Simulation summary

compound  system  method  conduction band minimum below the vacuum level [eV]
wurtzite BP  (10-10) surface, 11.0 Å film  PBE  4.50